Simulation summary

With HSE06, we obtain for GeSi7 (P-43m) a calculated least direct gap of 0.94 eV and a calculated band gap with spin-orbit coupling of 0.91 eV. Calculations on the (221) surface of Li2PdSb (Fm-3m) with r2SCAN+rVV10 yield a surface energy of 0.70 J/m2.